First-principles data

monoclinic Fe2PtCo6 in C2/m by MACE-MPA-0 (machine-learned potential) => formation energy 0.0 eV/atom
tetragonal HfZr3VN5 in I4mm, neutral nitrogen monovacancy (next to 4 V and 2 Zr), 50-atom cell by r²SCAN (remark: not the ground state) => mean outward shift of the defect site's first shell of neighbours -0.010 Å, largest shift of a host atom 0.032 Å
monoclinic Rh2Pt4In7Sn in Pm by PET-OMat-S (machine-learned potential) => volume 22 Å³/atom
tetragonal Ru2Pt2CuAgAl12 in I4mm by r²SCAN => volume 17 Å³/atom
monoclinic NbSnS2Se2 in C2/m, free-standing 2D crystal, 2 layers by rev-vdW-DF2 => work function 5.7 eV
Cu2ZnSnS4 in Pmn21, Ta substituting for Sn, 1 in 4 by PBE0 => computed gap between filled and empty levels 1.218 eV, net spin moment of the cell 1 μB, largest spin moment on one atom 0.563 μB
cubic KBaSb in F-43m by LAK (remark: doubtful) => hole mass (harmonic mean over directions) 1.182 m_e
rhombohedral Rh4As4TeSe3 in R3 by r²SCAN => electron effective mass 0.46 m_e
tetragonal FeRh4 in I4/mmm by MACE-MPA-0 (machine-learned potential) (remark: not the ground state) => volume 14 Å³/atom
cubic ScPtAgIn(110) surface in F-43m, 11.6 Å film by r²SCAN (remark: doubtful) => density of states within about 0.2 eV of the Fermi level 0.491 states/eV per atom
tetragonal Y6Sn3N2 in I4/mmm by HSE06 (remark: doubtful: it includes the strain energy of another functional's geometry) => formation energy -1.2 eV/atom
orthorhombic Na2CdBr4 in Cmmm, lead incorporated on the sodium sublattice, 1 in 8 by r²SCAN => lattice constant a 8.499 Å, lattice constant b 11.88 Å, lattice constant c 4.205 Å, mean distance from the doped site to its 6 nearest neighbours 3.026 Å, change in volume per atom 3.368 %